B₂Cl₃I₃ in Pm, at 3 GPa | LDA | average volume per atom: 25.1 Å³/atom
In3GaB2Sb6 in P3m1 | PET-OMat-S+D3(BJ) (machine-learned potential) | average volume per atom: 27.7 Å³/atom